Simulation summary

HSE06 gives Sc on Si's site next to vanadium (V, which isn't a vacancy) on Si's site in 4H-SiC [P63mc] (4H polytype, charge -1, spin 1/2, on the quasi-cubic site of Si and the quasi-cubic site of Si, about C1 symmetry, nucleus: V with 4 C at 1.88 to 2.00 Å, part of the defect and with the most spin) (remark: transition-metal guests' couplings missed their lab check; the orbital term is left out, and may be large) a principal ⁵¹V hyperfine value (smallest in size) of 18.9 MHz, a principal ⁵¹V hyperfine value (middle in size) of 32.7 MHz, a principal ⁵¹V hyperfine value (largest in size) of -250 MHz and a core-polarization part of the isotropic ⁵¹V hyperfine coupling of -252 MHz.